At the G0W0@r²SCAN level, ScZrN2 in P4/mmm shows a G0W0 quasiparticle lifetime of electrons 2 eV above the Fermi level of 6.5 fs, an inelastic mean free path of electrons at 2 eV from one-shot GW of 5.7 nm, an inelastic mean free path of electrons at 5 eV from one-shot GW of 1.3 nm, a τh at 2 eV (G₀W₀) of 6.6 fs and a hole IMFP at 2 eV (G0W0) of 5.0 nm.